Calculated properties

Compound & Symmetry & Case & Theory & Remark & Result \\
\hline
Pt4S2Se5Te & P3m1 & neutral Pt vacancy (site 3 of 4), 36-atom cell, from the pure elements & HSE06+D3(BJ) & doubtful: it includes the strain energy of another functional's geometry & defect formation enthalpy ΔH$_f$ 4.60 eV \\
Hf$_5$TiC$_6$ & No. 123 & substitutional Y impurity at the Hf site ($\mathrm{Y_{Hf}}$) (site 3 of 3), 1 in 20 & PBEsol & - & energy of substitution 2.31 eV \\
CoPt$_3$ & No. 166 & (11$\bar{2}$0) face, 8.2 Å film & MEAM (force field) & - & surface energy γ 2.22 J/m² \\
MgYAl & No. 189 & (10$\bar{1}$0) face, 12.6 Å film & HSE06 & - & mean density of states in a window of roughly ±0.2 eV centred on E$_F$ 0.547 states/eV per atom \\